DFT results

amorphous HfO2, reaction Hf-O + H2O → Hf-OH + H-O of one molecule with one Hf-O bond, at one 2.21 Å bond picked as typical, with the attacked Hf bonded to 6 O, and the leaving O to 4 Hf at angles of 92°, 97° and 121° to the bond, at the transition state
functional: r2SCAN+rVV10
remark: a learned potential made the glass; other bonds change too
Hf···O separation of the attacked centre and the leaving atom: 2.49 Å
separation between the Hf under attack and the incoming molecule's O: 2.41 Å
interatomic distance between the reacting molecule's O and the migrating H: 1.12 Å
interatomic distance between the departing O and the migrating H: 1.24 Å